[PBEsol] Li2AgTaSeS3 (space group Cm), Cm order with 50% unlike pairs: relative energy vs. the Cm ordering with 100% heteroatomic pairs = 196.4 meV/atom
[PBEsol] Rb4ZnCdGeSn (space group Cm), Cm order with 50% unlike pairs: relative energy vs. the Cm ordering with 100% heteroatomic pairs = 2.908 meV/atom
[HSE06] Ag2ZnSnS3Te (space group Cm), Cm order with 50% unlike pairs (remark: doubtful: it includes the strain energy of another functional's geometry): relative energy vs. the Cm ordering with 100% heteroatomic pairs = 43.38 meV/atom
[HSE06] ZnAuAg3 (space group P1) (remark: doubtful: it includes the strain energy of another functional's geometry): relative energy vs. the Cm ordering with 100% heteroatomic pairs = 15.00 meV/atom